compound; space group; case; functional; remark; result
wurtzite InSb; P63mc; -; HSE06 + spin-orbit coupling; -; "undoped Seebeck coefficient with scattering by density of states (300 K) -202 μV/K; undoped Seebeck coefficient with scattering by density of states (600 K) -102 μV/K; undoped Seebeck coefficient with scattering by density of states (900 K) -74 μV/K"
La3CoInS7; P6_3, hexagonal; at 300 K; r²SCAN; -; "lattice thermal conductivity within one 100 nm grain (a) 0.71 W/(m K); lattice thermal conductivity within one 100 nm grain (b) 0.71 W/(m K); lattice thermal conductivity within one 100 nm grain (c) 1.1 W/(m K)"
strontium metatantalate; P4/mmm, tetragonal; -; r²SCAN; -; energy of formation -3.27 eV/atom
Cd2Sn2Sb3As; C2; at 600 K; r²SCAN+rVV10; -; "lattice thermal conductivity within one 100 nm grain (a) 1.1 W/(m K); lattice thermal conductivity within one 100 nm grain (b) 1.2 W/(m K); lattice thermal conductivity within one 100 nm grain (c) 1.2 W/(m K)"
quartz-type aluminum arsenate; -; -; r²SCAN; -; "rms displacement along one axis at 298 K (Al) 0.097 Å; rms displacement along one axis at 298 K (As) 0.094 Å; rms displacement along one axis at 298 K (O) 0.124 Å"
LiEuPS4; I41/acd; at 300 K; r²SCAN; -; "cubic forces at classical thermal displacements percent of harmonic 19; four phonon percent of heat carrying phonons scattering 7; tunnelling percent of conductivity 16"
RuPSe; P2_1/c, monoclinic; -; HSE06 + spin-orbit coupling; -; "undoped Seebeck coefficient (best conducting, 600 K) 304 μV/K; undoped Seebeck coefficient (best conducting, 900 K) 188 μV/K; undoped Seebeck coefficient (second, 600 K) -128 μV/K; undoped Seebeck coefficient (second, 900 K) -36 μV/K; undoped Seebeck coefficient (third, 600 K) 396 μV/K; undoped Seebeck coefficient (third, 900 K) 282 μV/K"
Sr2Mn3O8; C2/m, monoclinic; at 600 K; r²SCAN+U; -; "frequency below which heat is carried in 100 nm grains (50%) 86 cm-1; frequency below which heat is carried in 100 nm grains (90%) 263 cm-1"
C10H14CdN4O4; P-1, triclinic; -; r²SCAN and r²SCAN+rVV10; -; static permittivity 4.1
C2H3KS3; P2_1/c, monoclinic; -; r²SCAN+rVV10; -; "vibrational free energy (50 K) 143 meV/atom; vibrational free energy (100 K) 140 meV/atom; vibrational free energy (200 K) 127 meV/atom; vibrational free energy (298 K) 107 meV/atom; vibrational free energy (600 K) 18 meV/atom; vibrational free energy (1000 K) -145 meV/atom"
InSiTe3; C2/m, monoclinic; p-type carriers; HSE06 + spin-orbit coupling; -; "Seebeck coefficient at 600 K (doping 1e+18 per cm³) 569 μV/K; Seebeck coefficient at 600 K (doping 1e+19 per cm³) 375 μV/K; Seebeck coefficient at 600 K (doping 1e+20 per cm³) 208 μV/K; Seebeck coefficient at 600 K (doping 1e+21 per cm³) 84 μV/K"
AsTeSe; C2/m; -; r²SCAN + spin-orbit coupling; The undoped crystal's own electrons and holes change the coefficient by 10 μV/K or more up to 10¹⁹ per cm³ at 600 K and up to 10¹⁹ at 900 K, and the second set's often at heavier doping and lower temperature too. Those values hang on the gap, and on giving electrons and holes the same relaxation time. r2SCAN usually makes a gap too narrow. HSE06 gives these bands a gap of 0.43 eV; "undoped carriers of each sign (300 K) 7.9e+16 per cm³; undoped carriers of each sign (600 K) 2.6e+18 per cm³; undoped carriers of each sign (900 K) 1.5e+19 per cm³"